Relaxed structures from a DFT study of the reaction O-Ti(OiPr)3* + H2O → O-Ti(OH)(OiPr)2* + iPrOH (co-reactant's ligand exchange; following O-H* + Ti(OiPr)4 → O-Ti(OiPr)3* + iPrOH; the grafted Ti is bonded to two O and one OH of the surface) on hydroxylated monoclinic ZrO2(001), with 7.5 bridging OH per nm²

They can include metastable forms, forms that only their symmetry keeps from distorting, and reference structures, such as a clean host or a free molecule. Many lattices were held, and may come from another functional. Learned potentials proposed many of the starting structures, and made any amorphous part.

A slab (6 C, 30 H, 75 O, 1 Ti and 32 Zr atoms), relaxed in r2SCAN+rVV10 with the first 36 atoms held:
144
Lattice="10.2553 0 0 0 10.4642 0 0 0 30" pbc="T T F"
H 3.344 1.965 6.001
H 8.471 1.965 6.001
H 3.344 7.197 6
H 8.47 7.197 6.002
O 3.894 1.322 6.456
O 9.021 1.323 6.457
O 3.893 6.554 6.456
O 9.021 6.554 6.457
H 0.603 0.282 6.557
H 5.73 0.278 6.562
H 0.602 5.511 6.561
H 5.73 5.51 6.561
O 4.349 3.903 6.783
O 9.478 3.904 6.783
O 4.349 9.136 6.783
O 9.477 9.136 6.783
O 1.222 0.825 7.076
O 6.349 0.824 7.077
O 1.222 6.057 7.077
O 6.349 6.056 7.077
Zr 3.026 5.014 7.702
Zr 8.153 5.014 7.702
Zr 3.026 10.246 7.702
Zr 8.154 10.246 7.702
Zr 5.121 2.435 7.93
Zr 10.249 2.435 7.93
Zr 5.122 7.667 7.93
Zr 10.249 7.667 7.93
O 1.74 3.493 8.247
O 6.868 3.492 8.246
O 1.74 8.725 8.247
O 6.868 8.724 8.246
O 3.649 1.244 9.036
O 8.777 1.244 9.037
O 3.649 6.476 9.036
O 8.777 6.476 9.037
O 4.074 3.925 9.343
O 9.197 3.925 9.339
O 4.072 9.157 9.334
O 9.198 9.155 9.335
O 0.86 1.645 9.847
O 5.99 1.641 9.842
O 0.858 6.878 9.846
O 5.989 6.871 9.851
Zr 2.502 2.799 10.242
Zr 7.624 2.804 10.243
Zr 2.502 8.028 10.236
Zr 7.629 8.03 10.241
Zr 4.763 0.222 10.67
Zr 9.89 0.219 10.673
Zr 4.771 5.45 10.687
Zr 9.892 5.453 10.672
O 1.334 4.303 10.977
O 6.449 4.282 11.01
O 1.32 9.515 10.985
O 6.441 9.511 10.994
O 3.194 1.336 11.624
O 8.314 1.339 11.632
O 3.194 6.568 11.636
O 8.32 6.566 11.634
O 3.67 3.877 11.936
O 8.798 3.88 11.925
O 3.664 9.11 11.913
O 8.787 9.109 11.915
O 0.393 0.904 12.56
O 5.535 0.924 12.562
O 0.408 6.143 12.569
O 5.531 6.148 12.594
Zr 2.094 4.982 12.875
Zr 7.249 4.996 12.908
Zr 2.099 10.231 12.868
Zr 7.223 10.217 12.877
Zr 4.372 2.42 13.318
Zr 9.461 2.412 13.301
Zr 9.473 7.645 13.309
Zr 4.342 7.661 13.302
O 0.932 3.473 13.611
O 6.032 3.549 13.703
O 0.89 8.784 13.686
O 6 8.778 13.689
O 2.796 1.282 14.214
O 7.892 1.289 14.23
O 2.763 6.521 14.237
O 7.911 6.533 14.241
O 3.239 3.967 14.539
O 8.38 3.98 14.533
O 3.212 9.21 14.496
O 8.337 9.21 14.492
O 10.217 1.706 15.288
O 5.105 1.757 15.33
O 5.019 7.023 15.349
O 10.199 7.04 15.284
Zr 1.668 2.777 15.571
Zr 6.887 2.782 15.626
Zr 1.706 8.014 15.585
Zr 6.845 7.99 15.617
Zr 3.823 0.229 15.848
Zr 3.832 5.445 15.828
Zr 8.936 0.188 15.857
Zr 8.997 5.474 15.965
O 0.599 4.408 16.219
O 5.627 4.433 16.411
O 0.546 9.662 16.42
O 5.649 9.657 16.445
O 2.504 1.345 16.792
O 7.589 1.265 16.792
H 6.265 5.1 16.774
O 2.376 6.442 16.816
O 7.42 6.467 16.758
H 1.169 10.269 16.865
H 6.28 10.277 16.869
O 8.109 3.852 17.11
O 8.148 9.043 17.067
O 2.989 9.079 17.06
O 2.921 3.954 17.195
H 3.641 8.475 17.43
H 8.751 8.397 17.455
H 8.696 3.257 17.592
H 3.378 3.265 17.692
O 9.925 6.122 17.909
Ti 1.302 5.018 17.998
H 4.539 6.486 18.448
H 9.303 6.087 18.644
H 0.386 0.889 18.696
O 0.652 3.538 18.818
H 2.511 7.751 19.167
H 9.147 1.639 19.314
H 2.623 1.764 19.343
O 2.14 5.762 19.43
C 4.354 6.694 19.508
C 10.184 1.388 19.557
C 2.873 6.915 19.784
H 4.938 7.579 19.777
C 0.736 2.63 19.9
H 4.728 5.841 20.083
C 2.191 2.299 20.195
H 10.179 0.682 20.392
H 2.757 3.214 20.383
H 0.292 3.127 20.777
H 2.264 1.656 21.077
C 2.617 7.235 21.247
H 1.547 7.362 21.425
H 3.129 8.158 21.535
H 2.979 6.421 21.882

A slab (6 C, 30 H, 75 O, 1 Ti and 32 Zr atoms), relaxed in r2SCAN+rVV10 with the first 36 atoms held:
144
Lattice="10.2553 0 0 0 10.4642 0 0 0 30" pbc="T T F"
H 3.344 1.965 6.001
H 8.471 1.965 6.001
H 3.344 7.197 6
H 8.47 7.197 6.002
O 3.894 1.322 6.456
O 9.021 1.323 6.457
O 3.893 6.554 6.456
O 9.021 6.554 6.457
H 0.603 0.282 6.557
H 5.73 0.278 6.562
H 0.602 5.511 6.561
H 5.73 5.51 6.561
O 4.349 3.903 6.783
O 9.478 3.904 6.783
O 4.349 9.136 6.783
O 9.477 9.136 6.783
O 1.222 0.825 7.076
O 6.349 0.824 7.077
O 1.222 6.057 7.077
O 6.349 6.056 7.077
Zr 3.026 5.014 7.702
Zr 8.153 5.014 7.702
Zr 3.026 10.246 7.702
Zr 8.154 10.246 7.702
Zr 5.121 2.435 7.93
Zr 10.249 2.435 7.93
Zr 5.122 7.667 7.93
Zr 10.249 7.667 7.93
O 1.74 3.493 8.247
O 6.868 3.492 8.246
O 1.74 8.725 8.247
O 6.868 8.724 8.246
O 3.649 1.244 9.036
O 8.777 1.244 9.037
O 3.649 6.476 9.036
O 8.777 6.476 9.037
O 4.074 3.925 9.343
O 9.197 3.925 9.339
O 4.072 9.157 9.334
O 9.198 9.155 9.335
O 0.86 1.645 9.847
O 5.99 1.641 9.843
O 0.858 6.877 9.845
O 5.988 6.87 9.851
Zr 2.501 2.799 10.242
Zr 7.624 2.803 10.242
Zr 2.502 8.028 10.236
Zr 7.629 8.03 10.241
Zr 4.762 0.222 10.67
Zr 9.89 0.219 10.672
Zr 4.77 5.45 10.687
Zr 9.892 5.453 10.672
O 1.334 4.302 10.977
O 6.449 4.282 11.01
O 1.319 9.514 10.986
O 6.441 9.511 10.994
O 3.194 1.336 11.624
O 8.313 1.339 11.632
O 3.193 6.568 11.636
O 8.32 6.566 11.634
O 3.669 3.877 11.937
O 8.797 3.879 11.925
O 3.663 9.109 11.914
O 8.787 9.109 11.915
O 0.392 0.904 12.56
O 5.534 0.924 12.563
O 0.407 6.143 12.569
O 5.53 6.148 12.594
Zr 2.093 4.982 12.876
Zr 7.248 4.996 12.908
Zr 2.098 10.23 12.869
Zr 7.221 10.217 12.877
Zr 4.37 2.419 13.318
Zr 9.46 2.411 13.301
Zr 9.472 7.645 13.309
Zr 4.34 7.66 13.303
O 0.93 3.472 13.611
O 6.031 3.549 13.702
O 0.888 8.785 13.688
O 5.998 8.777 13.689
O 2.794 1.281 14.214
O 7.891 1.288 14.229
O 2.76 6.52 14.239
O 7.91 6.533 14.24
O 3.237 3.966 14.541
O 8.379 3.979 14.532
O 3.21 9.209 14.496
O 8.335 9.21 14.492
O 10.216 1.705 15.287
O 5.103 1.757 15.33
O 10.197 7.04 15.285
O 5.016 7.023 15.351
Zr 1.666 2.777 15.571
Zr 6.884 2.782 15.624
Zr 1.704 8.014 15.587
Zr 6.842 7.99 15.617
Zr 3.821 0.228 15.847
Zr 3.829 5.445 15.831
Zr 8.934 0.188 15.856
Zr 8.994 5.474 15.964
O 0.596 4.408 16.219
O 5.624 4.432 16.411
O 0.544 9.662 16.423
O 5.648 9.658 16.445
O 2.503 1.345 16.792
O 7.586 1.264 16.789
H 6.263 5.1 16.774
O 2.374 6.442 16.819
O 7.416 6.466 16.757
H 1.167 10.269 16.868
H 6.28 10.281 16.863
O 8.106 3.851 17.109
O 8.147 9.042 17.066
O 2.987 9.079 17.06
O 2.917 3.954 17.2
H 3.639 8.476 17.434
H 8.751 8.396 17.453
H 8.695 3.256 17.587
H 3.372 3.26 17.692
O 9.919 6.121 17.906
Ti 1.293 5.014 17.999
H 4.507 6.488 18.496
H 9.299 6.089 18.643
H 0.277 0.904 18.684
O 0.638 3.537 18.816
H 2.46 7.757 19.16
H 2.553 1.707 19.315
H 9.07 1.695 19.325
O 2.11 5.765 19.439
C 4.307 6.724 19.548
C 10.101 1.411 19.555
C 2.82 6.933 19.794
H 4.878 7.623 19.8
C 0.698 2.624 19.896
H 4.682 5.892 20.15
C 2.142 2.243 20.177
H 10.085 0.699 20.384
H 2.738 3.139 20.373
H 0.277 3.132 20.777
H 2.202 1.588 21.051
C 2.53 7.267 21.248
H 1.456 7.397 21.4
H 3.035 8.192 21.538
H 2.877 6.46 21.9

A slab (6 C, 30 H, 75 O, 1 Ti and 32 Zr atoms), relaxed in r2SCAN+rVV10 with the first 36 atoms held:
144
Lattice="10.2553 0 0 0 10.4642 0 0 0 30" pbc="T T F"
H 3.344 1.965 6.001
H 8.471 1.965 6.001
H 3.344 7.197 6
H 8.47 7.197 6.002
O 3.894 1.322 6.456
O 9.021 1.323 6.457
O 3.894 6.554 6.456
O 9.021 6.554 6.456
H 0.603 0.282 6.557
H 5.73 0.278 6.562
H 0.602 5.511 6.561
H 5.73 5.51 6.561
O 4.349 3.903 6.783
O 9.478 3.904 6.783
O 4.349 9.136 6.783
O 9.477 9.136 6.783
O 1.222 0.825 7.076
O 6.349 0.824 7.078
O 1.222 6.057 7.077
O 6.349 6.056 7.077
Zr 3.026 5.014 7.702
Zr 8.153 5.014 7.702
Zr 3.026 10.246 7.702
Zr 8.154 10.246 7.702
Zr 5.121 2.435 7.93
Zr 10.249 2.435 7.93
Zr 5.122 7.667 7.93
Zr 10.249 7.667 7.93
O 1.74 3.493 8.247
O 6.868 3.492 8.246
O 1.74 8.725 8.247
O 6.868 8.724 8.246
O 3.649 1.244 9.036
O 8.777 1.244 9.037
O 3.649 6.476 9.036
O 8.777 6.476 9.036
O 4.073 3.927 9.342
O 9.2 3.928 9.334
O 4.072 9.158 9.334
O 9.198 9.153 9.332
O 5.987 1.646 9.844
O 0.86 1.65 9.851
O 0.855 6.882 9.855
O 5.982 6.875 9.857
Zr 2.501 2.805 10.245
Zr 7.625 2.806 10.237
Zr 2.504 8.028 10.239
Zr 7.627 8.029 10.237
Zr 4.761 0.224 10.67
Zr 9.894 0.215 10.668
Zr 4.762 5.45 10.693
Zr 9.893 5.453 10.674
O 1.336 4.311 10.981
O 6.451 4.292 10.998
O 1.325 9.513 10.986
O 6.445 9.518 10.985
O 3.188 1.338 11.633
O 8.316 1.337 11.624
O 3.188 6.573 11.649
O 8.322 6.568 11.629
O 3.668 3.878 11.932
O 8.801 3.876 11.905
O 3.669 9.114 11.913
O 8.789 9.108 11.91
O 0.386 0.878 12.558
O 5.529 0.918 12.562
O 0.392 6.128 12.602
O 5.526 6.142 12.601
Zr 2.081 4.963 12.9
Zr 7.251 4.994 12.891
Zr 2.107 10.239 12.872
Zr 7.22 10.225 12.865
Zr 4.36 2.421 13.325
Zr 9.476 2.41 13.28
Zr 4.338 7.663 13.301
Zr 9.476 7.662 13.306
O 0.963 3.415 13.584
O 6.044 3.535 13.678
O 0.904 8.779 13.694
O 6.002 8.777 13.679
O 2.79 1.274 14.243
O 7.901 1.293 14.217
O 7.924 6.533 14.228
O 2.756 6.52 14.268
O 3.259 3.957 14.523
O 8.396 3.988 14.492
O 3.218 9.204 14.495
O 8.333 9.218 14.479
O 10.216 1.698 15.264
O 5.126 1.751 15.319
O 5.038 7.027 15.34
O 10.161 7.133 15.339
Zr 1.639 2.75 15.641
Zr 6.911 2.774 15.596
Zr 1.715 8.015 15.581
Zr 6.856 7.998 15.6
Zr 3.857 0.216 15.849
Zr 8.942 0.19 15.845
Zr 3.88 5.422 15.8
Zr 9.008 5.476 15.915
O 0.71 4.6 15.964
O 5.702 4.46 16.353
O 0.559 9.677 16.433
O 5.676 9.655 16.448
H 6.337 5.151 16.691
O 7.442 6.464 16.737
O 7.591 1.25 16.777
O 2.617 1.348 16.843
O 2.432 6.418 16.897
H 1.181 10.252 16.917
H 6.309 10.284 16.857
O 8.191 3.82 17.039
O 2.984 9.048 17.048
O 3.066 3.956 17.133
O 8.157 9.045 17.059
H 8.799 8.409 17.392
H 3.439 3.158 17.529
H 8.845 3.248 17.469
H 3.561 8.43 17.506
O 0.709 3.06 17.792
Ti 1.345 4.991 17.778
O 9.957 5.921 17.958
H 1.134 2.483 18.439
H 8.353 6.894 18.736
H 0.159 8.334 18.933
C 9.296 6.484 19.116
H 4.63 4.517 19.415
O 1.974 4.986 19.462
H 8.364 4.615 19.629
C 10.156 7.591 19.696
H 3.062 2.543 19.875
C 8.971 5.385 20.11
H 4.257 6.104 20.111
H 0.83 7.184 20.103
C 4.217 5.027 20.291
C 2.784 4.583 20.54
H 9.887 4.931 20.497
H 9.614 8.102 20.498
C 2.67 3.079 20.746
H 1.627 2.788 20.899
H 8.406 5.803 20.949
H 4.848 4.796 21.153
H 2.401 5.094 21.439
H 3.247 2.767 21.62

A slab (6 C, 30 H, 75 O, 1 Ti and 32 Zr atoms), relaxed in r2SCAN+rVV10 with the first 36 atoms held:
144
Lattice="10.2553 0 0 0 10.4642 0 0 0 30" pbc="T T F"
H 3.344 1.965 6.001
H 8.471 1.965 6.001
H 3.344 7.197 6
H 8.47 7.197 6.002
O 3.894 1.322 6.456
O 9.021 1.323 6.457
O 3.893 6.554 6.456
O 9.021 6.554 6.457
H 0.603 0.282 6.557
H 5.73 0.278 6.562
H 0.602 5.511 6.561
H 5.73 5.51 6.561
O 4.349 3.903 6.783
O 9.478 3.904 6.783
O 4.349 9.136 6.783
O 9.477 9.136 6.783
O 1.222 0.825 7.076
O 6.349 0.824 7.077
O 1.222 6.057 7.077
O 6.349 6.056 7.077
Zr 3.026 5.014 7.702
Zr 8.153 5.014 7.702
Zr 3.026 10.246 7.702
Zr 8.154 10.246 7.702
Zr 5.121 2.435 7.93
Zr 10.249 2.435 7.93
Zr 5.122 7.667 7.93
Zr 10.249 7.667 7.93
O 1.74 3.493 8.247
O 6.868 3.492 8.246
O 1.74 8.725 8.247
O 6.868 8.724 8.246
O 3.649 1.244 9.036
O 8.777 1.244 9.037
O 3.649 6.476 9.036
O 8.777 6.476 9.037
O 4.073 3.926 9.342
O 9.201 3.928 9.334
O 4.072 9.158 9.334
O 9.199 9.153 9.332
O 5.987 1.646 9.844
O 0.859 1.65 9.852
O 0.855 6.882 9.854
O 5.982 6.876 9.856
Zr 2.501 2.804 10.245
Zr 7.626 2.805 10.237
Zr 2.504 8.028 10.239
Zr 7.627 8.028 10.238
Zr 4.762 0.224 10.67
Zr 9.894 0.214 10.668
Zr 4.761 5.449 10.692
Zr 9.892 5.453 10.674
O 1.336 4.311 10.98
O 6.451 4.293 10.997
O 1.325 9.514 10.986
O 6.445 9.519 10.985
O 3.188 1.337 11.634
O 8.316 1.337 11.624
O 3.187 6.572 11.648
O 8.321 6.567 11.629
O 3.667 3.877 11.931
O 8.799 3.875 11.904
O 3.668 9.113 11.913
O 8.788 9.106 11.91
O 0.384 0.877 12.561
O 5.528 0.918 12.563
O 0.391 6.127 12.601
O 5.525 6.142 12.6
Zr 2.079 4.963 12.898
Zr 7.249 4.993 12.891
Zr 2.107 10.238 12.872
Zr 7.22 10.225 12.866
Zr 4.358 2.421 13.325
Zr 9.474 2.41 13.281
Zr 4.338 7.663 13.299
Zr 9.476 7.661 13.306
O 0.96 3.415 13.584
O 6.041 3.534 13.677
O 0.904 8.778 13.692
O 6.002 8.775 13.678
O 2.786 1.276 14.244
O 7.899 1.293 14.217
O 7.923 6.532 14.228
O 2.756 6.521 14.263
O 3.255 3.958 14.522
O 8.393 3.988 14.492
O 3.217 9.206 14.494
O 8.332 9.219 14.48
O 10.211 1.704 15.271
O 5.122 1.752 15.321
O 5.036 7.028 15.339
O 10.158 7.134 15.339
Zr 1.638 2.753 15.642
Zr 6.907 2.773 15.597
Zr 1.712 8.018 15.58
Zr 6.854 7.997 15.6
Zr 8.939 0.19 15.846
Zr 3.874 5.426 15.797
Zr 3.852 0.218 15.851
Zr 9.006 5.476 15.914
O 0.708 4.602 15.967
O 5.696 4.459 16.353
O 0.558 9.681 16.431
O 5.671 9.654 16.446
H 6.332 5.149 16.689
O 7.441 6.464 16.736
O 7.583 1.247 16.775
O 2.603 1.345 16.841
O 2.426 6.423 16.887
H 1.179 10.265 16.905
H 6.304 10.285 16.853
O 8.187 3.82 17.038
O 2.983 9.05 17.05
O 3.061 3.959 17.13
O 8.156 9.046 17.06
H 8.802 8.41 17.386
H 3.453 3.182 17.547
H 8.836 3.25 17.478
H 3.574 8.432 17.491
O 0.714 3.074 17.82
Ti 1.341 4.996 17.785
O 9.951 5.919 17.965
H 1.146 2.499 18.463
H 8.349 6.896 18.743
H 0.161 8.335 18.924
H 4.717 5.049 19.134
C 9.293 6.489 19.122
O 2.02 5.072 19.448
H 8.368 4.621 19.651
H 4.115 6.629 19.693
C 10.155 7.601 19.693
H 3.544 2.913 19.934
C 4.296 5.591 19.988
C 8.976 5.395 20.124
H 0.827 7.195 20.106
C 3 4.941 20.451
H 9.895 4.945 20.51
H 9.612 8.119 20.488
C 3.179 3.472 20.802
H 5.038 5.585 20.791
H 8.414 5.815 20.963
H 2.23 3.035 21.124
H 2.628 5.477 21.338
H 3.908 3.354 21.609
